Computed values

We ran ωB97M-V//ωB97X-D3(BJ) on the gas-phase dissociation AgCl(NH3)⁺ → AgCl + NH3⁺ (remark: not checked against measurements) and found that its dissociation energy at 0 K is 2.18 eV.